Crystal & Space group & Method & G [GPa] & Young's modulus [GPa] \\
\hline
KBi$_2$VO$_6$ & Cc, no. 9 & r²SCAN+rVV10 & 22 & 59 \\